Computed values

BeHgSi2As4 in No. 82 by M08-SO => theoretical band gap 3.54 eV
YLuH2ClI3 in P3m1, 1 + 1 superlattice by rVV10 => theoretical band gap 2.91 eV